First-principles data

## TiN(100) + 22.4 F/nm² (adsorbed on the bare surface), reaction F(g) → F(surface), surface unit cell of 0.71 nm²
rev-vdW-DF2//r2SCAN+rVV10 results
remark: not checked against measurements; a rebuilt layer, which a real surface needn't reach; the slab may be too thin
avg. reaction energy, zero to current coverage: -4.86 eV

## initially clean β-Si3N4(10-10) surface after adsorption of 0.8 HCl molecules per nm², reaction HCl(g) → HCl(surface, split or whole), surface unit cell of 1.32 nm²
r2SCAN+rVV10 results
remark: not checked against measurements; a rebuilt layer, which a real surface needn't reach
avg. reaction energy, zero to current coverage: -4.25 eV